Calculated properties

crystal; space group; functional; result; experiment
K₂OsO₃; No. 176; r2SCAN shifted to the HSE06 gap; "static refractive index n(0) 1.74; optical permittivity ε_opt 3.01; index of refraction n for 589 nm light 1.77; Δn(λ → ∞) 0.108; Δn at 589 nm 0.110; Abbe coefficient 27"; -
PbGe2O6; P-31m; r2SCAN shifted to the HSE06 gap; "static refractive index n(0) 2.20; optical permittivity ε_opt 4.82; index of refraction n for 589 nm light 2.35; Δn(λ → ∞) 0.045; Δn at 589 nm 0.039; E_onset (direct absorption, α = 1/μm) 1.78 eV"; -
α-PbO2-type magnesium difluoride; -; r2SCAN shifted to the HSE06 gap; "static refractive index n(0) 1.38; optical permittivity ε_opt 1.90; index of refraction n for 589 nm light 1.38; Δn(λ → ∞) 0.009; Δn at 589 nm 0.009; Abbe coefficient 130"; "MgF2 (P42/mnm): refractive index 1.384 (middle of the visible), size of the birefringence 0.012 (single crystal, at 589.3 nm); MgF2 (rutile, P42/mnm): electronic permittivity 1.9"
CsMg4Sb2As; P4/mmm; r2SCAN+rVV10 shifted to the HSE06 gap; "static refractive index n(0) 2.80; optical permittivity ε_opt 7.84; index of refraction n for 589 nm light 3.18; Δn(λ → ∞) 0.017; Δn at 589 nm 0.096; E_onset (direct absorption, α = 1/μm) 1.54 eV"; -